At the HSE06 hybrid DFT level, a vacancy–carbon defect pair (Va_O–C_O) in monoclinic O2Zr (charge +1, spin 1/2, on the O site with 4 Zr at a mean 2.21 Å and the O site with 3 Zr at a mean 2.09 Å, about C1 symmetry, nucleus: Zr with 5 O at 2.05 to 2.18 Å and 1 C at 2.18 Å, 2.18 Å from the atom with the most spin) (remark: this charge is never the stable one; the isotropic part lacks core polarization) shows an axial hyperfine parameter b of ⁹¹Zr (defined by A∥ = a + 2b) of -4.74 MHz. At the r²SCAN on HSE06 geometries level, interstitial H next to interstitial O in HfZrO4 [Pc] (polar orthorhombic phase, Hf and Zr in alternate (001) planes, charge 0, spin 1/2, about C1 symmetry, nucleus: Zr with 7 O at 2.10 to 2.24 Å, 3.6 Å from the atom with the most spin) (remark: this charge is never the stable one; the isotropic part lacks core polarization; in a test radical the isotropic part was over 25% off the all-electron value) shows an axial hyperfine parameter b of ⁹¹Zr (defined by A∥ = a + 2b) of -0.91 MHz.